{"compound": "HfSiSe", "space_group": "P4/nmm", "method": "r2SCAN meta-GGA", "magnetization M [μB per atom]": 0.0}
{"compound": "Mn2Na2OSe2", "space_group": "I4/mmm, #139", "method": "r2SCAN meta-GGA", "magnetization M [μB per atom]": 0.0}
{"compound": "CrO5Re", "space_group": "C2/c, #15", "method": "r2SCAN+rVV10", "magnetization M [μB per atom]": 0.4}
{"compound": "B2EuRh2", "space_group": "I4/mmm, #139", "method": "DFT (PBE)", "magnetization M [μB per atom]": 1.4}
{"compound": "CdCsS3Sb", "space_group": "Ama2, #40", "method": "r2SCAN meta-GGA", "magnetization M [μB per atom]": 0.0}
{"compound": "Rb2AgRuCl6", "space_group": "C2/m", "method": "r2SCAN+rVV10", "magnetization M [μB per atom]": 0.0}
{"compound": "Al2(BO3)F3", "space_group": "P321", "method": "r2SCAN meta-GGA", "magnetization M [μB per atom]": 0.0}
{"compound": "Al3Pa", "space_group": "Pm-3m, #221", "method": "r2SCAN meta-GGA", "magnetization M [μB per atom]": 0.0}